Calculated properties

O11Sn4Sr4 (P1) by r2SCAN + SOC → σ/τ (undoped, 900 K) 0.0010 ×10¹⁸ per Ω m s
La4N2SeTe2 (C2/m) by r2SCAN + SOC (remark: The undoped crystal's own electrons and holes change the coefficient by 10 μV/K or more up to 10¹⁸ per cm³ at 900 K, and the second set's often at heavier doping and lower temperature too. Those values hang on the gap, and on giving electrons and holes the same relaxation time. r2SCAN usually makes a gap too narrow. HSE06 gives these bands a gap of 1.21 eV) → conductivity-to-relaxation-time ratio (undoped, most conductive direction, 600 K) 0.0016 ×10¹⁸ per Ω m s, conductivity-to-relaxation-time ratio (undoped, most conductive direction, 900 K) 0.061 ×10¹⁸ per Ω m s, undoped σ/τ along the second-best conducting axis at 600 K 0.0012 ×10¹⁸ per Ω m s, undoped σ/τ along the second-best conducting axis at 900 K 0.033 ×10¹⁸ per Ω m s, σ/τ (no doping, third principal direction, T = 600 K) 0.00065 ×10¹⁸ per Ω m s, σ/τ (no doping, third principal direction, T = 900 K) 0.017 ×10¹⁸ per Ω m s
HgCdTe2 (Pmn21) by r2SCAN + SOC (remark: The undoped crystal's own electrons and holes change the coefficient by 10 μV/K or more up to 10¹⁸ per cm³ at 300 K, up to 10¹⁹ at 600 K and up to 10²⁰ at 900 K, and the second set's often at heavier doping and lower temperature too. Those values, of which some even have their sign reversed, hang on the gap, and on giving electrons and holes the same relaxation time. r2SCAN usually makes a gap too narrow. HSE06 gives these bands a gap of 0.45 eV) → ratio of a-axis electrical conductivity to relaxation time at 300 K without doping 0.096 ×10¹⁸ per Ω m s, ratio of a-axis electrical conductivity to relaxation time at 600 K without doping 0.60 ×10¹⁸ per Ω m s, ratio of a-axis electrical conductivity to relaxation time at 900 K without doping 1.4 ×10¹⁸ per Ω m s, σb/τ (undoped, 300 K) 0.083 ×10¹⁸ per Ω m s, σb/τ (undoped, 600 K) 0.53 ×10¹⁸ per Ω m s, σb/τ (undoped, 900 K) 1.2 ×10¹⁸ per Ω m s
Cs2AgSbCl6 double perovskite (Fm-3m) by r2SCAN + SOC → σ/τ (undoped, 900 K) 0.00097 ×10¹⁸ per Ω m s
AuS (C2/m) by HSE06 + SOC → conductivity-to-relaxation-time ratio (undoped, most conductive direction, 600 K) 0.00093 ×10¹⁸ per Ω m s, conductivity-to-relaxation-time ratio (undoped, most conductive direction, 900 K) 0.041 ×10¹⁸ per Ω m s, undoped σ/τ along the second-best conducting axis at 600 K 0.00078 ×10¹⁸ per Ω m s, undoped σ/τ along the second-best conducting axis at 900 K 0.036 ×10¹⁸ per Ω m s, σ/τ (no doping, third principal direction, T = 600 K) 0.00016 ×10¹⁸ per Ω m s, σ/τ (no doping, third principal direction, T = 900 K) 0.0090 ×10¹⁸ per Ω m s
ZrSiTe (P4/nmm) by r2SCAN + SOC (remark: The undoped crystal's own electrons and holes change the coefficient by 10 μV/K or more up to 10²¹ per cm³ at 300 K, up to 10²¹ at 600 K and up to 10²¹ at 900 K, and the second set's often at heavier doping and lower temperature too. Those values, of which some even have their sign reversed, hang on the overlap, and on giving electrons and holes the same relaxation time. r2SCAN can close a real gap. HSE06 gives these bands no gap) → σ/τ (undoped, 300 K) 230 ×10¹⁸ per Ω m s, σ/τ (undoped, 600 K) 220 ×10¹⁸ per Ω m s, σ/τ (undoped, 900 K) 220 ×10¹⁸ per Ω m s
HfTi2Pd4Sb4 (I-42m) by r2SCAN + SOC (remark: The undoped crystal's own electrons and holes change the coefficient by 10 μV/K or more up to 10¹⁸ per cm³ at 600 K and up to 10¹⁹ at 900 K, and the second set's often at heavier doping and lower temperature too. Those values hang on the gap, and on giving electrons and holes the same relaxation time) → σ/τ (undoped, 600 K) 0.011 ×10¹⁸ per Ω m s, σ/τ (undoped, 900 K) 0.21 ×10¹⁸ per Ω m s
N2SZr2 (P6_3/mmc) by HSE06 + SOC → σ/τ (undoped, 900 K) 0.00071 ×10¹⁸ per Ω m s
tetragonal STl (I4/mcm) by HSE06 + SOC → ratio of a-axis electrical conductivity to relaxation time at 600 K without doping 0.00025 ×10¹⁸ per Ω m s, ratio of a-axis electrical conductivity to relaxation time at 900 K without doping 0.013 ×10¹⁸ per Ω m s, conductivity-to-relaxation-time ratio (undoped, c direction, 600 K) 0.00024 ×10¹⁸ per Ω m s, conductivity-to-relaxation-time ratio (undoped, c direction, 900 K) 0.012 ×10¹⁸ per Ω m s
BPSi2 (I-42d) by r2SCAN + SOC (remark: The undoped crystal's own electrons and holes change the coefficient by 10 μV/K or more up to 10¹⁸ per cm³ at 600 K and up to 10¹⁹ at 900 K, and the second set's often at heavier doping and lower temperature too. Those values hang on the gap, and on giving electrons and holes the same relaxation time. r2SCAN usually makes a gap too narrow. HSE06 gives these bands a gap of 0.93 eV) → σ/τ (undoped, 300 K) 6.8e-05 ×10¹⁸ per Ω m s, σ/τ (undoped, 600 K) 0.042 ×10¹⁸ per Ω m s, σ/τ (undoped, 900 K) 0.48 ×10¹⁸ per Ω m s
ZrSiS (P4/nmm) by r2SCAN + SOC (remark: The undoped crystal's own electrons and holes change the coefficient by 10 μV/K or more up to 10²⁰ per cm³ at 300 K, up to 10²¹ at 600 K and up to 10²¹ at 900 K, and the second set's often at heavier doping and lower temperature too. Those values hang on the overlap, and on giving electrons and holes the same relaxation time. r2SCAN can close a real gap) → σ/τ (undoped, 300 K) 100 ×10¹⁸ per Ω m s, σ/τ (undoped, 600 K) 130 ×10¹⁸ per Ω m s, σ/τ (undoped, 900 K) 170 ×10¹⁸ per Ω m s
CaIr2P2 (P3_221) by r2SCAN + SOC (remark: The undoped crystal's own electrons and holes change the coefficient by 10 μV/K or more up to 10¹⁸ per cm³ at 300 K, up to 10²⁰ at 600 K and up to 10²⁰ at 900 K, and the second set's often at heavier doping and lower temperature too. Those values, of which some even have their sign reversed, hang on the gap, and on giving electrons and holes the same relaxation time. r2SCAN usually makes a gap too narrow. HSE06 gives these bands a gap of 0.57 eV) → σ/τ (undoped, 300 K) 0.0064 ×10¹⁸ per Ω m s, σ/τ (undoped, 600 K) 0.48 ×10¹⁸ per Ω m s, σ/τ (undoped, 900 K) 2.5 ×10¹⁸ per Ω m s
AsS2 (C2) by r2SCAN + SOC → σ/τ (undoped, 900 K) 9.1e-05 ×10¹⁸ per Ω m s
AgCuHgSe4Si (I-4) by r2SCAN + SOC (remark: The undoped crystal's own electrons and holes change the coefficient by 10 μV/K or more up to 10¹⁸ per cm³ at 300 K, up to 10¹⁹ at 600 K and up to 10²⁰ at 900 K, and the second set's often at heavier doping and lower temperature too. Those values, of which some even have their sign reversed, hang on the gap, and on giving electrons and holes the same relaxation time. r2SCAN usually makes a gap too narrow. HSE06 gives these bands a gap of 0.80 eV) → ratio of a-axis electrical conductivity to relaxation time at 300 K without doping 0.083 ×10¹⁸ per Ω m s, ratio of a-axis electrical conductivity to relaxation time at 600 K without doping 0.83 ×10¹⁸ per Ω m s, ratio of a-axis electrical conductivity to relaxation time at 900 K without doping 2.4 ×10¹⁸ per Ω m s, conductivity-to-relaxation-time ratio (undoped, c direction, 300 K) 0.063 ×10¹⁸ per Ω m s, conductivity-to-relaxation-time ratio (undoped, c direction, 600 K) 0.64 ×10¹⁸ per Ω m s, conductivity-to-relaxation-time ratio (undoped, c direction, 900 K) 1.7 ×10¹⁸ per Ω m s
CuScTe2 (R3m) by r2SCAN + SOC (remark: The undoped crystal's own electrons and holes change the coefficient by 10 μV/K or more up to 10¹⁹ per cm³ at 300 K, up to 10²⁰ at 600 K and up to 10²⁰ at 900 K, and the second set's often at heavier doping and lower temperature too. Those values, of which some even have their sign reversed, hang on the overlap, and on giving electrons and holes the same relaxation time. r2SCAN can close a real gap. HSE06 gives these bands a gap of 0.40 eV) → σ/τ (undoped, 300 K) 2.5 ×10¹⁸ per Ω m s, σ/τ (undoped, 600 K) 6.3 ×10¹⁸ per Ω m s, σ/τ (undoped, 900 K) 11 ×10¹⁸ per Ω m s
β-GaS (P6_3/mmc) by r2SCAN + SOC → ratio of a-axis electrical conductivity to relaxation time at 900 K without doping 6.6e-05 ×10¹⁸ per Ω m s, conductivity-to-relaxation-time ratio (undoped, c direction, 900 K) 0.00013 ×10¹⁸ per Ω m s